Compound	Space group	System	Functional	Remark	Result
monoclinic Ga2O3	-	Te substitutional on O, 3-fold Ga-coordinated O site, mean distance 1.91 Å, total magnetic moment 1 μB for q = +5 and 0 μB for q = +4	r2SCAN	it has rearranged away from the named sites; one charge is never the lowest (negative U); the same atoms are lower as another defect; an unsure charge correction; such barriers missed their lab check, and real ones can be far lower	Marcus capture barrier (electron capture at charge +5) 0.54 eV
monoclinic HfO2	-	pair made of the H interstitial and a Zr substitutional on Hf, overall spin moment 1 μB when the defect charge is 0, 0 μB when it is -1, metastable arrangement when it is 0	r2SCAN	one charge is never the lowest (negative U); the host also self-traps holes; such barriers missed their lab check, and real ones can be far lower	Marcus capture barrier (hole capture at charge -1) 0.01 eV
α-quartz SiO2	P3221	interstitial Ir, net spin 0 μB at charge -1 and 1 μB at charge -2, in a metastable form at charge -2	DD-r²SCAN	one vibration describes it poorly; the carrier changes its orbital on the way; from an extrapolated curve; such barriers missed their lab check, and real ones can be far lower	Marcus capture barrier (electron capture at charge -1) 0.21 eV
4H-SiC	P63mc	Nb on Si's site, on the quasi-cubic site of Si, net spin 0 μB at charge +1 and 1 μB at charge 0	HSE06	such barriers missed their lab check, and real ones can be far lower	Marcus capture barrier (electron capture at charge +1) 0.33 eV; classical capture barrier from the configuration-coordinate curves (hole capture at charge 0) 2.08 eV; Marcus capture barrier (hole capture at charge 0) 2.11 eV
β-Si3N4	-	pair made of the O interstitial and the H interstitial, net magnetization 0 μB (q = +1), 1 μB (q = 0)	HISS	a lower electronic state was found; one charge is never the lowest (negative U); the carrier changes its orbital on the way; such barriers missed their lab check, and real ones can be far lower	Marcus capture barrier (electron capture at charge +1) 0.09 eV; classical capture barrier from the configuration-coordinate curves (hole capture at charge 0) 0.30 eV; Marcus capture barrier (hole capture at charge 0) 0.26 eV
zinc-blende SiGe	-	W interstitial, chemically ordered alloy, total spin moment of 1 μ_B in the +1 charge state and 0 μ_B in the 0 charge state	HISS	such barriers missed their lab check, and real ones can be far lower	Marcus capture barrier (hole capture at charge 0) 0.35 eV
Si-I	-	pair made of the H interstitial and a substitutional Au impurity, net magnetization 1 μB (q = +1), 2 μB (q = 0)	HSE06	the spin is unsure; such barriers missed their lab check, and real ones can be far lower	Marcus capture barrier (electron capture at charge +1) 1.84 eV; Marcus capture barrier (hole capture at charge 0) 0.05 eV
diamond-cubic Ge	-	substitutional Mn impurity, net magnetization 3 μB (q = 0), 4 μB (q = -1)	r2SCAN	may be a broken-symmetry spin state; depends on the cell's size; the carrier changes its orbital on the way; such barriers missed their lab check, and real ones can be far lower	Marcus capture barrier (electron capture at charge 0) 0.46 eV; Marcus capture barrier (hole capture at charge -1) 0.19 eV